Calculated properties

According to GGA-PBEsol, YNbSe$_4$ (No. 15) (remark: without LO-TO splitting) has a maximum zone-center phonon frequency (no LO-TO splitting) of 275 1/cm.
According to HSE06 hybrid DFT, Ca$_3$Ga$_3$Ge$_2$SbO$_{14}$ (No. 150) has a computed lowest direct bandgap of 5.212 eV.
According to vdW-DF2, HfSSe (No. 156) has a cell volume per atom of 26.2 A^3/atom.
According to GGA-PBEsol, MnCr$_7$ (No. 139) (remark: doubtful) has an elastic-constant Debye temperature T$_D$ of 617.3 K.
At the GGA-PBEsol level, In$_4$NP$_3$ (No. 160) (+2% isotropic strain within the (0001) plane) shows a lowest optical phonon frequency at Γ (imaginary shown as negative) of 41.08 1/cm.
According to HSE06 hybrid DFT, PbZn$_3$Se$_2$Te$_2$ (No. 8) (at the lattice parameters of CdZn$_3$Se$_2$Te$_2$) has a mean nearest-neighbour distance of 2.517 angstrom and an avg. NN distance at the Pb site (4 neighbors) of 2.874 angstrom.
At the r2SCAN meta-GGA level, ordered Na$_{1.5}$Li$_{0.5}$ZrSe$_3$ (No. 12) shows a cell volume per atom of 23.2 A^3/atom.
According to r2SCAN meta-GGA, Cd$_2$SO (No. 115) has a cell volume per atom of 20.5 A^3/atom.
At the r2SCAN+rVV10 level, HgMn$_3$STe$_3$ (No. 38) (remark: not the ground state) shows a cell volume per atom of 29.9 A^3/atom.
According to HSE06 hybrid DFT, Cu$_3$RhAl$_4$ (No. 229) has a cell volume per atom of 13.2 A^3/atom.
At the r2SCAN+SOC level, TiMoS4 (R3m) (-2.4% uniaxial strain along [1-100], other dimensions held) shows a computed energy gap of 0.00 eV.
At the TM level, PtPdCu2 (Fm-3m) shows a computed energy gap of 0.00 eV.